DFT results

a free-standing (111) film of 5 cation layers cut from cubic P-43m ZrO2, at -1.5% biaxial strain, bare, held to its symmetry by r2SCAN+rVV10 (remark: not checked against measurements; keeps its phase only while its symmetry is held) => surface energy σ (mean of both faces, relative to the equally strained crystal) 1.3 J m-2, energy difference ΔE relative to the undeformed monoclinic (P21/c) bulk crystal 448.8 meV per cation, relative energy (vs. this slab's lowest-energy structure found) 8 meV per cation, vacuum-level shift on going from the negatively to the positively polarised face -0.07 eV
the reaction Ti(C6H6)2* → Ti(cyclo[CCHCHCHCHCH])(C6H6)* + H* on Si-terminated C54-TiSi2(111) precovered with 15.4 Si per nm², 1.82 nm² cell by r2SCAN+rVV10//rev-vdW-DF2 (remark: the same calculation in rev-vdW-DF2 missed its lab check on clean surfaces' barriers; the surface itself rearranges; the layer rearranges into a lower form than its reference; the barrier may be too high, as the path starts above the reactants' lowest state; the layer is metastable; the barrier may be too low, as DFT didn't follow the whole path) => reverse barrier height, E<sub>b</sub>,rev, from products at infinite separation on the surface 2.03 eV
NH<sub>2</sub>/H-terminated AlN(10-10) (one NH<sub>2</sub> on each surface Al, one H on each surface N), band of the antisymmetric Hf-N stretch of N bonded to two C and Hf (mixed with the rock of CH3 bonded to N; one mode per cell) at the reacting site after the step N-H* + Hf(NMe2)4 → N-Hf(NMe2)3* + HNMe2, A<sub>cell</sub> = 0.9 nm² by r2SCAN+rVV10 (remark: noisy force constants; the product may have lower forms; less sure, as it couples to atoms that were held) => band composition (share of the assigned motion) 21 %
reaction Al(Me-amd)(CH3)* → Al(Me-amd)* + CH3* on Rh(111), Me-amd: N,N'-dimethylacetamidinate by harmonic transition-state theory on rev-vdW-DF2 (remark: this method missed its lab check on barriers; no saddle, as the path falls straight to the products) => base-10 logarithm of the forward reaction rate constant in s⁻¹ at 200 °C 7.9, base-10 logarithm of the forward reaction rate constant in s⁻¹ at 300 °C 9.2, base-10 logarithm of the forward reaction rate constant in s⁻¹ at 400 °C 10.2, log10(k<sub>rev</sub>/s⁻¹) at 300 °C, per site at unit coverages 9.6
baddeleyite-type hafnium(IV) oxide, oxygen divacancy, charge -3, spin 1/2, on the O site with 4 Hf at a mean 2.20 Å and the O site with 4 Hf at a mean 2.20 Å, about Ci symmetry, nucleus: O with 3 Hf at 1.99 to 2.38 Å, 4.67 Å from the atom with the most spin, mean of 2 alike by DD-PBE0 on HSE06 geometries => isotropic part of the ¹⁷O hyperfine tensor -4.36 MHz, ¹⁷O axial hyperfine parameter b with A∥ = a + 2b -0.46 MHz, quadrupolar coupling constant χ of oxygen-17 -0.54 MHz, net spin within the atom's Voronoi cell 0.003 electrons
bare NiSi(010), in the setting Pnma, whose b is the shortest axis, surface Si atom (bonded to 4 Ni and Si, and to C of the adsorbate; level with the adsorbate-free surface's top heavy atom) beside intact adsorbed Mo(CO)6, coverage 0.89 per nm² by r2SCAN+rVV10 (remark: the thin slab distorts; the surface is metastable, as it has a lower form; at best metastable, as a reacted form is lower; a bond of the surface opens) => shortest Si–Ni bond 2.25 Å, length of the longest silicon–nickel bond 2.41 Å, Si-Si bond distance 2.49 Å, r(Si_surf–C_ads) 1.83 Å
clean Ru(0001), reaction [CH3S]* + Ru(EtCp)2 → EtCp* + [CH3S]Ru(EtCp) (Ru(EtCp)2 = bis(ethylcyclopentadienyl)ruthenium) at a full inhibitor layer of methanethiol (bound by MeSH → CH3S* + ½ H2; 6.3 per nm²), 1.57 nm² slab cell, gas phase at 10 Pa by transition-state theory on r2SCAN+rVV10 (remark: not checked against measurements; from a constrained structure, not a true saddle; with estimated vibrations) => log10 of the forward prefactor in s⁻¹ at 250 °C, with the adsorbed state as the initial state 12.8, log10[k(250 °C)/s⁻¹] for the adsorbed precursor state reacting -29.2
niobium disilicide(10-11) slab (space group P6<sub>4</sub>22, #181), outer planes as cut: NbSi/Nb/NbSi/Si at depths of 0.0/0.6/1.2/1.7 Å by optB88-vdW//rev-vdW-DF2 (remark: not checked against measurements) => surface energy σ (at mid-range chemical potentials) 2.5 J m-2
gas-phase ion-pair formation e⁻ + AcOEt → OAc⁻ + C2H5⁺ + e⁻, parent molecule: ethyl acetate by B2GP-PLYP-D3(BJ)//ωB97X-D3(BJ) (remark: not checked against measurements) => 0 K thermochemical threshold energy 8.60 eV
SiO<sub>2</sub>/4H-SiC (polar faces, model 4), Si atom (bonded to 4 C at 1.78 to 1.92 Å; 1.8 Å from the defect's centre; 1.4 Å into the 4H-SiC from the interface at the C face (000-1) of 4H-SiC) at a C dangling bond (backed by three Si) (charge -1; 0.9 Å into the 4H-SiC from the interface at the C face (000-1) of 4H-SiC) in a stack by PBEsol ΔSCF on HSE06 geometries (remark: atoms' shifts narrowly missed their lab check; one small model of the interface; the frozen core made Si's shifts 12% too large in test molecules) => Si 2p core-level shift relative to the same atom in the defect-free structure -0.91 eV, Si 2p chemical shift due to initial-state effects, relative to the same atom in the defect-free system -0.87 eV, final-state relaxation contribution to the Si 2p BE shift vs. the same atom with no defect -0.04 eV
H<sub>2</sub>PO<sub>4</sub>⁻-mediated hydrolysis of the Si–O linkage in the SiO<sub>2</sub> model compound Si(OSiH<sub>3</sub>)<sub>2</sub>F-OSiH<sub>3</sub> under aqueous conditions, 3 extra explicit H2O, [etchant] = 1 M, associative pathway by ωB97M-V/SMD//B3LYP-D4 (remark: this method missed its lab check) => gas-phase electronic energy term in the Gibbs free energy barrier ΔG‡ at 25 °C -36.4 kJ mol⁻¹, solvation contribution to the Gibbs free energy of activation (implicit solvent, 25 °C) 22.3 kJ mol⁻¹, zero-point energy contribution to the Gibbs free energy of activation at 25 °C 6.3 kJ mol⁻¹, thermal enthalpy contribution to ΔG‡ at 25 °C -1.8 kJ mol⁻¹, −TΔ‡S (25 °C) 61.9 kJ mol⁻¹
amorphous In-Ga oxide (In:Ga = 1:5), Ga atom (bonded to 4 O; 3.86 Å from the defect) at an O vacancy holding one H (charge -1; as H on metal; the missing O was bonded to 3 Ga; nearest metals Ga at 1.8 Å, Ga at 1.9 Å, Ga at 2.2 Å, Ga at 3.3 Å and Ga at 3.9 Å) by HSE06 on r2SCAN geometries (remark: such values missed their lab check; a learned potential made the glass; metals trap two of the electrons, and in HSE06 such forms are almost never as stable as charge +1) => C_Q (e²qQ/h) of ⁷¹Ga -15.4 MHz
amorphous indium zinc oxide with an atomic In:Zn ratio of 1:3, Zn atom (bonded to 4 O; 3.71 Å from the defect) at an O vacancy (charge 0; the missing O was bonded to 1 In and 3 Zn; nearest metals Zn at 1.8 Å, Zn at 1.8 Å, Zn at 1.8 Å, In at 2.2 Å and Zn at 3.1 Å) by r2SCAN meta-GGA (remark: not checked against measurements; a learned potential made the glass; includes a lasting rearrangement of the glass; with the core hole its sign may differ) => initial-state Zn 1s binding energy relative to the average for zinc in the defect-free film -0.29 eV, initial-state ΔBE(Zn 1s) vs. the same atom without the defect -0.05 eV
the product complex of the gas-phase ligand exchange Co(CH2CHCH2)(CO)3 + SiH3N(CH3)2 → Co(N(CH3)2)(CO)3 + SiH3CH2CHCH2, singlet by ωB97X-D3(BJ) => scissile Co–C bond distance 2.11 Å, Mayer bond order (MBO) of the Co–C bond cleaved during the reaction 1.13, scissile Si–N bond distance 2.57 Å, Mayer bond order (MBO) of the Si–N bond cleaved during the reaction 0.15, d(Co–N) for the bond formed by the reaction 1.98 Å, cobalt-nitrogen bond order from Mayer analysis for the bond that the reaction forms 0.69
gaseous Ru(cyclo[C(CH2CH2)CHCHCHCHCH])(CH2CHCHCH2) by ωB97M-V//ωB97X-D3(BJ) => lowest-energy spin multiplicity 2
amorphous indium gallium oxide with an atomic In:Ga ratio of 3:1, O atom (bonded to 3 In and 1 Ga at 2.06 to 2.22 Å), pristine structure from quench run 2 by HSE06 on r2SCAN geometries (remark: such values missed their lab check; a learned potential made the glass) => ¹⁷O QCC (C_Q) -2.92 MHz
the reaction CH3CH* + O* → CH2CH* + OH* on Cu(111) by rev-vdW-DF2 (remark: this method missed its lab check) => E<sub>a</sub> relative to separately adsorbed reactants 0.62 eV
As substituting for Si at the coincidence interface of C54 TiSi2(001) with Ta-terminated WC-type TaN(0001), substituting on the most compressed Si site, one solute atom per 1.38 nm², matched at 7:19 surface cells, rotated by 4.2°, TaN strained by -1.2% and -1.8%, with a the shortest axis and c the longest by r2SCAN meta-GGA (remark: not checked against measurements; an idealized interface, with no sites tried inside the TaN; the host has moments that may be an artifact) => E<sub>seg</sub> vs. substitutional solute in bulk TiSi<sub>2</sub> (E<sub>seg</sub> < 0: segregation favored) 0.14 eV
wurtzite BeO (space group P63mc), Cl on O's site, charge +1, no free-carrier scattering, averaged over directions by PBEsol (partly with r2SCAN force constants) + T-matrix and Boltzmann transport (remark: the same calculation in r2SCAN missed its lab check on dopants that give free carriers; the defect's scattering is probably a little low) => κ<sub>lat</sub>(300 K) at a defect concentration of 1×10¹⁷ cm⁻³ 371 W m⁻¹ K⁻¹, κ<sub>L</sub> at room temperature with 1 × 10¹⁸ defects/cm³ 367 W m⁻¹ K⁻¹, phononic thermal conductivity at room temperature with 1 × 10¹⁹ defects per cubic centimetre 334 W m⁻¹ K⁻¹, lattice thermal conductivity κ<sub>L</sub> (300 K, 1e20 defects/cm³) 203 W m⁻¹ K⁻¹, phononic thermal conductivity at room temperature with 1 × 10²¹ defects per cubic centimetre 80.0 W m⁻¹ K⁻¹
amorphous indium gallium zinc oxide with an atomic ratio of In:Ga:Zn = 1:3:6, O atom (neighbours Zn at 1.88 Å (which has 4 O), Zn at 1.94 Å (3 O), In at 2.11 Å (5 O), Zn at 2.41 Å (5 O); 3.21 Å from the defect) at an O vacancy (charge 0; the missing O was bonded to 1 Ga and 3 Zn; nearest metals Zn at 1.5 Å, Zn at 1.6 Å, Zn at 1.9 Å, Ga at 2.6 Å and Zn at 3.1 Å) by HSE06 on r2SCAN geometries (remark: such values missed their lab check; a learned potential made the glass; includes a lasting rearrangement of the glass) => ¹⁷O QCC (C_Q) 4.37 MHz, EFG asymmetry parameter η 0.51
unsupported (001) slab of rutile TiO<sub>2</sub> (space group P42/mnm) containing 10 cation layers, clean slab by r2SCAN+rVV10 (remark: not checked against measurements) => surface energy σ (mean of both faces) 1.7 J m-2, absolute vacuum-level difference between the two surfaces 0.01 eV
the aqueous conversion of [Sn(C6H6O7)(OH)2(H2O)2] (distorted octahedral, singlet, ligand bound by 1 alcohol O and 1 carboxyl O, protonated at carboxyl O ×2) to [Sn(C6H6O7)(OH)2(H2O)] (octahedral, singlet, ligand bound by 1 alcohol O and 2 carboxyl O, protonated at carboxyl O ×2), balanced by liquid water; ligand, in any protonation state: citrate by ωB97M-V/SMD//B3LYP-D4 with no outer waters (remark: not checked against measurements) => standard free energy change ΔG° at 25 °C 6.0 kJ mol⁻¹
bare a-InGaZnO<sub>4</sub>, O atom (in HO2; bonded to H and O, and to Zn of the surface) of reacted H2O2 (split into HO2 (on Zn) and H (on O)), 0.86 nm⁻² coverage by HSE06 ΔSCF on r2SCAN+rVV10 geometries (remark: its lab check passed, but had no case like this; one small patch, and a learned potential made the glass; other products may be lower; less sure, as electrons probably drifted into a level that the hole pulls down) => O 1s binding energy (referenced to the vacuum level of the adsorbate-free surface, calibrated to one measured line) 540.19 eV, O 1s core-level shift with respect to the substrate line 4.14 eV
amorphous indium gallium zinc oxide with an atomic ratio of In:Ga:Zn = 3:1:2, Ga atom (bonded to 4 O; 3.09 Å from the defect) at interstitial H (charge -1; as a hydroxyl; nearest metals In at 2.6 Å, In at 2.6 Å, Ga at 2.7 Å, Zn at 2.8 Å and In at 3.1 Å) by LAK on r2SCAN geometries (remark: such values missed their lab check; a learned potential made the glass; it may ionize in a larger cell; metals trap two of the electrons, and in HSE06 such forms are almost never as stable as charge +1) => C_Q (e²qQ/h) of ⁷¹Ga -17.1 MHz